Computed values

Formula & System & Theory & Remark & Result \\
\hline
adsorbate-free Al (111) facet & B atom (in BCl2; bonded to 2 Cl, and to 2 Al of the surface) of the adsorbed product of the step BCl3 → BCl2* + Cl*, surface concentration Γ = 0.91 nm⁻² & r2SCAN ΔSCF on r2SCAN+rVV10 geometries & not checked against measurements; the product may have lower forms & core-level B 1s binding-energy shift (relative to B bonded to 3 Cl in gaseous BCl3, after adding the adsorbate-free surface's work function) -6.41 eV; initial-state part of the B 1s shift (relative to B bonded to 3 Cl in gaseous BCl3, after adding the adsorbate-free surface's work function) -2.32 eV; final-state (screening) part of the B 1s shift (relative to B bonded to 3 Cl in gaseous BCl3, after adding the adsorbate-free surface's work function) -4.09 eV \\
hydroxylated (101) face of α-cristobalite SiO$_2$ with 4.9 OH nm⁻² present as single silanols & band of the antisymmetric C-H stretch of CH3 bonded to N (the higher in wavenumber of 2 such; 5 modes per cell) at the reacting site after the step O-H* + HfCp(NMe2)3 → O-Hf(NMe2)3* + CpH, 1.6 nm² supercell & GGA-PBEsol & the product may have lower forms & mean length of the stretching bonds 1.105 Å \\
interstitial H near the interfaces of the HfO$_2$/SiO$_2$ stack on Si(110) & d = 3.4 Å into Si from interface 1, upper SiO$_2$/Si(110) face, 2-fold Si coordination for q = +1, 1-fold for q = -1 & HSE & one site in one model; a metastable level; its depth differs with its charge; this method missed its lab check & transition level above valence band of Si (0/-1) 0.82 eV; transition level below conduction band of Si (0/-1) 0.31 eV; transition level above valence band of amorphous SiO2 (0/-1) 4.37 eV; transition level below conduction band of amorphous SiO2 (0/-1) 3.11 eV; transition level above valence band of amorphous HfO2 (0/-1) 3.68 eV; transition level below conduction band of amorphous HfO2 (0/-1) 1.87 eV \\
a free-standing (100) film of 8 cation layers cut from rock salt (Fm-3m) AlN & 2×2 cell, with 2 H2O taken up on each face per 32 Å² cell & r2SCAN on r2SCAN+rVV10 geometries & not checked against measurements & energy of the crystal that it was cut from relative to the bulk wurtzite (P63mc) phase 331.0 meV per cation \\